Compound & Symmetry & Method & Average distance from Au to its 15 nearest neighbors [Å] \\
\hline
AuNi₃In & C2/m & GGA-PBEsol & 2.835 \\